Relaxed structures from a DFT study of Pd on Sn's site in SnO2 (P42/mnm)

They can include metastable forms and reference structures, such as a clean host or a free molecule. Learned potentials proposed many of the starting structures, and made any amorphous part.

A periodic cell (O80PdSn39, charge -1, net moment 1 μB), relaxed in HSE06:
120
Lattice="9.5191 -4.7596 -6.4013 -4.7596 -9.5191 6.4013 -9.5191 4.7596 -6.4013" pbc="T T T"
O 0.966 -0.969 -11.091
O 1.479 -3.346 -9.574
O -1.469 -1.456 -9.583
Sn 0.017 -0.017 -9.615
O -3.293 1.456 -9.606
O -3.84 -5.678 -8.01
O -0.931 -3.844 -7.996
O 3.834 -3.847 -7.991
Sn -2.391 -2.38 -8.002
Sn 2.377 -2.388 -7.99
O -3.853 -0.919 -7.999
O 0.926 -0.929 -7.982
O -5.697 0.937 -8.006
O -3.32 -8.081 -6.402
O -1.472 -6.238 -6.401
O 3.303 -6.217 -6.401
Sn -4.764 -4.768 -6.405
Sn -0.016 -4.772 -6.398
Sn 4.768 -4.756 -6.399
O -3.309 -3.305 -6.403
O 1.449 -3.311 -6.39
O 6.207 -3.289 -6.407
O -6.225 -1.452 -6.403
O -1.467 -1.461 -6.402
Sn -4.773 0.017 -6.406
Sn 0 0 -6.401
O -8.053 1.444 -6.395
O -3.304 1.465 -6.412
O -5.657 -8.619 -4.802
O -0.921 -8.605 -4.794
O 3.847 -8.583 -4.811
Sn -7.105 -7.17 -4.817
Sn -2.407 -7.172 -4.806
Sn 2.379 -7.139 -4.803
Sn 7.168 -7.109 -4.806
O -3.836 -5.678 -4.802
O 0.918 -5.684 -4.8
O 5.677 -5.674 -4.795
O -5.674 -3.831 -4.801
O -0.934 -3.846 -4.803
O 3.828 -3.837 -4.799
Sn -7.137 -2.38 -4.8
Sn -2.391 -2.38 -4.802
Sn 2.366 -2.378 -4.792
O -8.604 -0.933 -4.798
O -3.849 -0.918 -4.808
O 0.914 -0.917 -4.797
O -5.697 0.919 -4.803
Sn -7.149 2.386 -4.782
O -1.42 -11.009 -3.172
Sn 0.005 -9.53 -3.198
Sn 4.763 -9.511 -3.209
O -3.3 -8.053 -3.181
O 1.46 -8.064 -3.202
O 6.219 -8.054 -3.212
O -6.204 -6.22 -3.208
O -1.46 -6.225 -3.21
O 3.296 -6.213 -3.201
Sn -9.511 -4.772 -3.204
Sn -4.75 -4.756 -3.201
Sn -0.01 -4.763 -3.2
Sn 4.752 -4.747 -3.198
O -8.056 -3.306 -3.2
O -3.3 -3.294 -3.191
O 1.445 -3.299 -3.193
O -10.979 -1.465 -3.19
O -6.22 -1.456 -3.199
O -1.459 -1.467 -3.22
Sn -9.523 -0.008 -3.193
Sn -4.764 0.011 -3.203
O -3.34 1.489 -3.229
Sn 2.39 -11.905 -1.619
O 0.937 -10.438 -1.598
O -5.673 -8.602 -1.605
O -0.91 -8.601 -1.594
O 3.844 -8.587 -1.603
Sn -7.126 -7.141 -1.609
Sn -2.368 -7.139 -1.599
Sn 2.378 -7.14 -1.601
O -8.587 -5.682 -1.602
O -3.826 -5.673 -1.598
O 0.915 -5.689 -1.6
O -10.437 -3.845 -1.606
O -5.678 -3.835 -1.602
O -0.923 -3.841 -1.6
Sn -11.927 -2.41 -1.596
Sn -7.139 -2.381 -1.599
Sn -2.353 -2.347 -1.595
Sn 2.345 -2.349 -1.585
O -8.607 -0.936 -1.59
O -3.838 -0.914 -1.607
O 0.897 -0.9 -1.599
O -1.456 -10.984 0.011
O 3.294 -10.964 -0.007
Sn 0.013 -9.536 0.005
O -3.293 -8.059 0.001
O 1.465 -8.067 0.002
O -10.966 -6.23 0.006
O -6.209 -6.208 -0.011
O -1.45 -6.214 0.001
Sn -9.527 -4.763 -0.002
Sn 0.004 -4.751 0.004
Sn -4.744 -4.747 -0.003
O -8.063 -3.303 0
O -3.287 -3.282 -0.001
O -1.439 -1.439 0.001
Pd 0 0 0
O 0.937 -10.456 1.605
O -5.686 -8.59 1.581
O -0.907 -8.6 1.598
Sn -7.136 -7.131 1.589
Sn -2.369 -7.139 1.601
O -8.594 -5.672 1.589
O -3.829 -5.675 1.595
O -0.919 -3.841 1.609
O -1.466 -10.975 3.205
Sn -4.776 -9.502 3.214
O -3.29 -8.063 3.182
O -6.239 -6.173 3.173
O -5.726 -8.55 4.689

A periodic cell (O80PdSn39, charge +1, net moment 1 μB), relaxed in HSE06:
120
Lattice="9.5191 -4.7596 -6.4013 -4.7596 -9.5191 6.4013 -9.5191 4.7596 -6.4013" pbc="T T T"
O 0.917 -0.874 -11.251
O 1.439 -3.276 -9.614
O -1.464 -1.465 -9.605
O -3.278 1.437 -9.616
O -3.847 -5.699 -7.996
O -0.928 -3.841 -7.997
O 3.838 -3.843 -8.009
Sn -2.377 -2.373 -7.983
Sn 2.373 -2.377 -8.002
O -3.838 -0.921 -8.001
O 0.916 -0.92 -8.009
O -5.681 0.928 -8.006
Pd -4.725 -9.484 -6.401
O -3.344 -8.11 -6.401
O -1.488 -6.249 -6.401
O 3.308 -6.221 -6.401
Sn -4.762 -4.762 -6.401
Sn -0.008 -4.771 -6.401
Sn 4.743 -4.752 -6.401
O -3.304 -3.303 -6.401
O 1.456 -3.307 -6.401
O 6.219 -3.317 -6.401
O -6.224 -1.453 -6.401
O -1.451 -1.451 -6.401
Sn -4.767 0.004 -6.401
O -8.067 1.467 -6.401
O -3.302 1.453 -6.401
O -5.637 -8.603 -4.85
O -0.924 -8.599 -4.803
O 3.858 -8.588 -4.803
Sn -2.391 -7.153 -4.788
Sn -7.136 -7.145 -4.814
Sn 2.38 -7.14 -4.8
O -3.847 -5.699 -4.807
O 0.918 -5.681 -4.802
O 5.717 -5.678 -4.819
O -5.688 -3.846 -4.802
O -0.928 -3.841 -4.805
O 3.838 -3.843 -4.794
Sn -7.139 -2.381 -4.8
Sn -2.377 -2.373 -4.82
Sn 2.373 -2.377 -4.8
O -8.6 -0.911 -4.794
O -3.838 -0.921 -4.802
O 0.916 -0.92 -4.793
O -5.681 0.928 -4.797
Sn -7.138 2.392 -4.811
Sn 7.092 -7.185 -4.731
O -1.475 -10.966 -3.206
Sn -4.759 -9.517 -3.213
Sn 0 -9.519 -3.199
Sn 4.745 -9.54 -3.193
O -3.304 -8.056 -3.189
O 1.462 -8.062 -3.202
O 6.201 -8.08 -3.16
O -6.21 -6.243 -3.206
O -1.462 -6.205 -3.198
O 3.311 -6.219 -3.204
Sn -9.519 -4.76 -3.202
Sn -4.774 -4.781 -3.208
Sn -0.001 -4.752 -3.204
Sn 4.763 -4.758 -3.197
O -8.057 -3.302 -3.199
O -3.318 -3.32 -3.241
O 1.439 -3.276 -3.189
O -6.209 -1.46 -3.197
O -1.464 -1.465 -3.198
O -10.982 -1.445 -3.204
Sn -9.52 0.007 -3.198
Sn -4.756 0.001 -3.204
O -3.279 1.437 -3.187
Sn -2.428 -2.425 -1.671
Sn 2.383 -11.904 -1.587
O 0.918 -10.45 -1.602
O -5.682 -8.603 -1.609
O -0.918 -8.595 -1.599
O 3.832 -8.606 -1.6
Sn -7.143 -7.149 -1.6
Sn -2.371 -7.136 -1.597
Sn 2.381 -7.14 -1.601
O -8.594 -5.684 -1.605
O -3.82 -5.657 -1.596
O 0.919 -5.671 -1.607
O -10.444 -3.839 -1.599
O -5.661 -3.829 -1.599
O -0.917 -3.795 -1.582
Sn -11.91 -2.394 -1.613
Sn -7.14 -2.38 -1.601
Sn 2.381 -2.368 -1.59
O -8.601 -0.921 -1.599
O -3.802 -0.918 -1.583
O 0.917 -0.874 -1.552
O -1.461 -10.981 0
O 3.288 -10.969 0
Sn -4.753 -9.51 0
Sn 0.003 -9.523 0
O 1.453 -8.054 0
O -3.301 -8.05 0
O -10.962 -6.223 0
O -6.214 -6.224 0
O -1.454 -6.204 0
Sn -9.513 -4.76 0
Sn -4.762 -4.764 0
Sn 0.013 -4.766 0
O -8.054 -3.304 0
O -3.257 -3.253 0
O -1.343 -1.341 0
O 0.918 -10.451 1.602
O -5.682 -8.603 1.609
O -0.918 -8.595 1.599
Sn -7.143 -7.149 1.6
Sn -2.371 -7.136 1.597
O -8.594 -5.684 1.605
O -3.82 -5.657 1.596
O -0.917 -3.796 1.582
O -1.476 -10.966 3.206
Sn -4.758 -9.517 3.213
O -3.304 -8.056 3.189
O -6.21 -6.243 3.206
O -5.637 -8.604 4.85

A periodic cell (O80PdSn39), relaxed in HSE06:
120
Lattice="9.5191 -4.7596 -6.4013 -4.7596 -9.5191 6.4013 -9.5191 4.7596 -6.4013" pbc="T T T"
O 0.898 -0.898 -11.251
O 1.439 -3.287 -9.612
O -1.454 -1.454 -9.595
Sn 0 0 -9.621
O -3.28 1.447 -9.61
O -3.836 -5.683 -8.001
O -0.932 -3.846 -7.999
O 3.832 -3.835 -8.006
Sn -2.384 -2.378 -8.001
Sn 2.37 -2.381 -8.004
O -3.841 -0.918 -8
O 0.918 -0.921 -8.009
O -5.682 0.933 -8.007
O -3.343 -8.102 -6.402
O -1.481 -6.249 -6.402
O 3.301 -6.216 -6.402
Sn -4.759 -4.76 -6.402
Sn -0.014 -4.771 -6.402
Sn 4.757 -4.755 -6.402
O -3.304 -3.3 -6.402
O 1.448 -3.305 -6.402
O 6.206 -3.293 -6.402
O -6.222 -1.452 -6.402
O -1.459 -1.458 -6.402
Sn -4.764 0.011 -6.402
Sn 0 0 -6.402
O -8.053 1.444 -6.402
O -3.295 1.461 -6.402
O -5.656 -8.621 -4.85
O -0.923 -8.606 -4.803
O 3.844 -8.596 -4.803
Sn -7.125 -7.15 -4.813
Sn -2.403 -7.167 -4.803
Sn 2.38 -7.14 -4.802
Sn 7.163 -7.112 -4.803
O -3.836 -5.683 -4.803
O 0.917 -5.683 -4.803
O 5.684 -5.673 -4.803
O -5.676 -3.834 -4.8
O -0.932 -3.846 -4.805
O 3.832 -3.835 -4.798
Sn -7.139 -2.38 -4.802
Sn -2.385 -2.378 -4.803
Sn 2.37 -2.381 -4.801
O -8.603 -0.926 -4.799
O -3.841 -0.918 -4.804
O 0.918 -0.921 -4.795
O -5.682 0.932 -4.798
Sn -7.152 2.39 -4.813
O -1.479 -10.967 -3.209
Sn 0 -9.523 -3.201
Sn 4.77 -9.515 -3.202
O -3.305 -8.066 -3.194
O 1.461 -8.064 -3.203
O 6.224 -8.051 -3.208
O -6.198 -6.232 -3.211
O -1.464 -6.228 -3.209
O 3.3 -6.215 -3.203
Sn -9.519 -4.764 -3.202
Sn -4.749 -4.755 -3.201
Sn -0.01 -4.764 -3.202
Sn 4.76 -4.756 -3.201
O -8.059 -3.305 -3.201
O -3.295 -3.292 -3.195
O 1.439 -3.287 -3.193
O -10.983 -1.468 -3.195
O -6.219 -1.455 -3.201
O -1.454 -1.454 -3.209
Sn -9.529 -0.005 -3.201
Sn -4.759 0.004 -3.202
Sn 0 0 -3.184
O -3.28 1.447 -3.194
Sn 2.394 -11.91 -1.591
O 0.923 -10.452 -1.606
O -5.676 -8.599 -1.608
O -0.917 -8.602 -1.599
O 3.844 -8.594 -1.604
Sn -7.128 -7.139 -1.603
Sn -2.374 -7.141 -1.6
Sn 2.38 -7.14 -1.601
O -8.591 -5.685 -1.605
O -3.827 -5.674 -1.598
O 0.917 -5.685 -1.604
O -10.442 -3.846 -1.6
O -5.675 -3.836 -1.6
O -0.923 -3.837 -1.6
Sn -11.922 -2.408 -1.601
Sn -7.139 -2.38 -1.602
Sn -2.356 -2.352 -1.601
Sn 2.367 -2.369 -1.591
O -8.603 -0.924 -1.6
O -3.835 -0.914 -1.6
O 0.898 -0.899 -1.553
O -1.464 -10.98 -0.001
O 3.294 -10.964 -0.001
Sn 0.006 -9.531 -0.001
O -3.3 -8.062 -0.001
O 1.463 -8.067 -0.001
O -10.965 -6.227 -0.001
O -6.206 -6.214 -0.001
O -1.455 -6.219 -0.001
Sn -9.515 -4.765 -0.001
Sn 0 -4.76 -0.001
Sn -4.745 -4.748 -0.001
O -8.06 -3.303 -0.001
O -3.278 -3.271 -0.001
O -1.416 -1.417 -0.001
Pd 0 0 -0.001
O 0.923 -10.452 1.604
O -5.677 -8.599 1.606
O -0.917 -8.602 1.597
Sn -7.128 -7.139 1.601
Sn -2.374 -7.141 1.598
O -8.591 -5.684 1.603
O -3.827 -5.674 1.596
O -0.923 -3.836 1.598
O -1.479 -10.967 3.207
O -3.305 -8.066 3.192
O -6.197 -6.232 3.209
O -5.656 -8.621 4.848
